Within DFT-r2SCAN, V2MoFe in P4/mmm is found to have an average Bader volume of V of 10.7 Å3, an average Bader volume of Mo of 17.6 Å3 and an average Bader volume of Fe of 14.8 Å3.

Within DFT-r2SCAN, Ta$_{3}$Nb$_{8}$ in C2/m is found to have an ε″ (interband, 0.5 eV) of 39, an ε″ (interband, 0.75 eV) of 12, an ε″ (interband, 1 eV) of 9.4, an ε″ (interband, 1.25 eV) of 11, an ε″ (interband, 1.5 eV) of 12 and an ε″ (interband, 2 eV) of 14.

Within DFT-r2SCAN, NaOsO$_{4}$ in I4$_{1}$/a is found to have a maximum sphere-projected spin moment of 0.29 μ_B.

Within DFT-r2SCAN, Ca2Pd2Sb in C2/c is found to have a cell volume per atom of 22.5 Å³/atom.

Within r²SCAN + spin-orbit coupling, Rb$_{2}$SrThSe$_{4}$ in P2/m is found to have an E$_{g}$ (r2SCAN+SOC) of 2.31 eV.

NH$_{4}$Fe(HPO$_{3}$)$_{2}$ in P6$_{3}$mc was studied in r²SCAN+U+rVV10, where its calculated band gap E$_{g}$ equals 2.60 eV.

Sc$_{4}$GeSe$_{3}$ in Cmmm was studied in DFT-r2SCAN, where its color coordinate L* equals 67, its CIELAB a* equals -6, its CIELAB b* (+ yellow, − blue) equals 8 and its CIE 1976 a,b chroma equals 10.

SrSnSe$_{2}$ in P2$_{1}$/m was studied in r²SCAN+rVV10, where its calculated E$_{g}$^dir equals 0.75 eV and its calculated band-gap energy (incl. SOC) equals 0.68 eV.

SrGeO$_{3}$ in R-3 was studied in r²SCAN shifted to the HSE06 gap, where its ordinary refractive index at 589 nm equals 1.88 and its refractive index n in the crystallographic c direction at λ = 589 nm equals 1.86.

Within DFT-r2SCAN, BaCaZn$_{2}$In$_{2}$ in P-3m1 is found to have an unscreened plasma energy of the conduction electrons of 3.55 eV, a minimum principal-axis bare plasma energy ħω_p,min of 3.23 eV, a lowest-energy plasmon of 10.53 eV, a plasmonic figure of merit −ε′/ε″ at 633 nm of 0.14, a solar-weighted absorptance of an optically thick sample of 45 % and a visible light transmittance of a 10 nm film of 27 %.

Rb$_{2}$NiPt$_{2}$Se$_{4}$ in Fmmm was studied in r²SCAN+rVV10, where its Se 4p orbital occupancy per atom equals 4.6 and its occupied Se 4p band center relative to the valence band maximum equals -3.69 eV.

SrLaMg$_{2}$Rh in P4/mmm was studied in DFT-r2SCAN, where its average net Bader charge per Sr atom equals 1.07 e, its average net Bader charge per La atom equals 0.91 e, its average net Bader charge per Mg atom equals 0.82 e and its average net Bader charge per Rh atom equals -3.62 e.